First-principles data

the reaction Ru(acac)2(CO)2* → Ru(CH3C(O)CHC(CH2)O)(acac)(CO)2* + H* on Ru(0001) precovered with 7.5 O per nm² (1.59 nm² cell, acac: acetylacetonate) was studied in harmonic transition-state theory on r²SCAN+rVV10//rev-vdW-DF2 (remark: the same calculation in rev-vdW-DF2 missed its lab check on clean surfaces' barriers; may be too fast, as any rise to the separated fragments isn't counted), where its log10 kf(200 °C) in s⁻¹ equals 12.6, its log10 kf(300 °C) in s⁻¹ equals 12.6 and its log10 kf(400 °C) in s⁻¹ equals 12.7. A C atom (bonded to 3 H and In; one of 2 alike) of intact adsorbed InMe3 on pristine am-Al2O3 surface (coverage 0.90 × 10¹⁴ cm⁻²) was studied in r²SCAN+rVV10 (remark: one small patch, and a learned potential made the glass; partly dissociated, with a bond stretched by over 18%; at best metastable, as a reacted form is lower), where its carbon–hydrogen bond length equals 1.09 angstrom, its carbon–indium bond length equals 2.13 angstrom and its height above the topmost non-hydrogen atom of the adsorbate-free surface equals 1.8 angstrom. Within DD-PBE0 on HSE06 geometries, a Ta_Hf-Ga_Hf pair in HZO (HfZrO4) in Pc, No. 7 (polar orthorhombic phase, Hf and Zr in alternate (001) planes, charge +1, spin 1/2, about C1 symmetry, nucleus: Ga with 6 O at 1.97 to 2.05 Å, part of the defect, 2.02 Å from the atom with the most spin) (remark: a lower, rearranged state exists) is found to have a nuclear quadrupole coupling constant (NQCC) of gallium-69 of 12.9 MHz and a Voronoi spin population of the atom of -0.009 electrons. A free-standing 1.6 nm thick (110) film of Ta2Si in I4/mcm (15 atomic layers, both faces Ta-terminated and cut 0.75 Å above the next Si layer, 300 K, current along [1-1-1], by projection on atomic spheres) was studied in r2SCAN, where its relative contribution of atomic layer 1 from the top (tantalum) to the ballistic conductance equals 9.6 %, its relative contribution of atomic layer 2 from the top (silicon) to the ballistic conductance equals 2.3 %, its relative contribution of atomic layer 3 from the top (tantalum) to the ballistic conductance equals 6.0 %, its relative contribution of atomic layer 4 from the top (tantalum) to the ballistic conductance equals 11.9 %, its relative contribution of atomic layer 5 from the top (tantalum) to the ballistic conductance equals 5.9 % and its relative contribution of atomic layer 6 from the top (silicon) to the ballistic conductance equals 0.8 %.